Calculated properties

Task: estimate the r2SCAN result for Cr2W8N11 [Cmmm].
Answer: formation energy -0.3 eV/atom

Q: What does r2SCAN give for La31InO32Se8S16 [Cmm2, orthorhombic]?
A: The formation energy is -3.1 eV/atom.

In experiments on Sb2Te3 (rhombohedral, R-3m), the formation enthalpy is -56.5 kJ/mol (298 K).
Q: What does r2SCAN+rVV10 give for Sb2Te3 [P-3c1, trigonal]?
A: The formation energy is -0.1 eV/atom.

Q: What does PBEsol give for SrY3Si4 [Pmmn, orthorhombic]?
A: The formation energy is -0.8 eV/atom.

Q: What does r2SCAN+rVV10 give for Y3O4 [R-3m, rhombohedral] (NSP calculation)?
A: The formation energy is -3.6 eV/atom.

Task: estimate the HSE06 result for LiAg2CeF6 [Fm-3m, cubic].
Answer: formation energy -2.6 eV/atom

Task: estimate the HSE06 result for Al2TeO6 [P42/mnm, tetragonal].
Answer: formation energy -2.2 eV/atom

Q: What does r2SCAN give for SrLaRu2O6 [Pmn21, orthorhombic]?
A: The formation energy is -2.2 eV/atom.

Q: What does r2SCAN+rVV10 give for PdRuSbTe3 [P21, monoclinic]?
A: The formation energy is -0.4 eV/atom.

Task: estimate the r2SCAN result for Al2GeTe [P3m1, trigonal].
Answer: formation energy -0.1 eV/atom

Q: What does r2SCAN give for Zr2Au2N [R-3m]?
A: The formation energy is -1.0 eV/atom.

Q: What does HSE06+D3 give for Pb2UO5 [Pbcn, orthorhombic]?
A: The formation energy is -2.1 eV/atom.